Calculated properties

compound; symmetry; system; method; result
BaSeSrTe; #160; (11-20) surface, 7.0 Å thick; HSE06; theoretical minimum vertical band gap 1.864 eV
HfNiSi₃; #65; -; r2SCAN+rVV10+SOC; volume 14.6 Å³/atom